Within GGA-PBEsol, InAl3P2Sb2 (Cm) is found to have a volume per atom of 26 Å^3/atom.
SnSiO4 (Cmmm) was studied in mTASK, where its calculated direct band gap equals 4.137 eV.
Re2Al intermetallic (I4/mmm) was studied in GGA-PBEsol, where its calculated VBM–CBM gap equals 0.0 eV.
Cu2CdGeSe3Te (Cm) (+1% uniaxial strain along [010]) was studied in vdW-DF3-opt2, where its E_strain equals 0.352 meV per atom and its applied uniaxial stress (σ > 0 for tension) equals 0.543 GPa.
Within GFN1-xTB (tight binding), SnGe8Si3 (P3m1) (remark: without LO-TO splitting) is found to have a highest Γ-point phonon frequency of 365 1/cm.
Within HSE06, Ga4BAs5 (I-4m2) (uniaxial strain ∥ [100]: +1%) is found to have a calculated VBM–CBM gap of 1.1 eV.
Within MACE-MPA-0 (machine-learned potential), Ni2AuSn2 intermetallic (P3m1) is found to have an arithmetic mean of the Voigt and Reuss shear moduli of 42.87 GPa, a polycrystalline Young's modulus (Hill) of 114.6 GPa, an elastic stiffness constant C11 of 174.1 GPa, an elastic stiffness constant C12 of 101.4 GPa, an elastic stiffness constant C13 of 70.66 GPa and an elastic stiffness constant C33 of 215.0 GPa.
InGeCrF6 (P3) (uniaxial strain ∥ [11-20]: -1.5%) was studied in r2SCAN+rVV10 (remark: doubtful; without LO-TO splitting), where its highest Γ-point phonon frequency equals 579 1/cm.
Within MN12-SX, wurtzite beryllium oxide (+1% (10-10) biaxial strain) is found to have a calculated direct band gap of 9.416 eV. In the lab, unstrained BeO (P63mc) shows a band gap of 10.6 eV.
Within PET-OMAD-S (machine-learned potential), Li3Lu2ScPt3Pb3 (Imm2) is found to have a compression modulus of 95 GPa.
Within BEEF-vdW, D019 WCo3 (P6_3/mmc) (-3% axial strain along [0001] at fixed cross-section) is found to have a magnetization M of 0.2 Bohr magnetons per atom.
Within GGA-PBEsol, TaNbAu10 (C2/m) is found to have a v_L (polycrystal) of 3.547 km/s, a speed of sound (shear waves, polycrystal) of 1.380 km/s and an elastic Debye temperature θ_D of 180.7 K.
Within GGA-PBEsol, BaAu2SiTe3Se (P1) (uniaxial strain ∥ [100]: +1.6%) is found to have a minimum optical phonon frequency ω_min at the Γ point (imaginary modes negative) of 21.39 1/cm.
GaAl2Sb3 (gallium aluminum antimonide) (I-4m2) was studied in sX-LDA, where its calculated direct band gap equals 1.208 eV.
Within LDA+SOC, HfMo2SiC4 (P3m1) is found to have a DOS within ~0.2 eV of E_F of 0.230 states/eV per atom.
ZrIr2Li intermetallic (P4/mmm) (lattice parameters set to ZrIr2Zn values) was studied in r²SCAN, where its DOS within ~0.2 eV of E_F equals 0.565 states/eV per atom, its direction-averaged ω_p equals 5.276 eV, its ω_p (basal plane) equals 5.943 eV, its Drude ħω_p (c-axis component) equals 3.588 eV, its direction-averaged ρλ equals 10.76 10⁻¹⁶ Ω m² and its (ρλ)_ab equals 8.628 10⁻¹⁶ Ω m².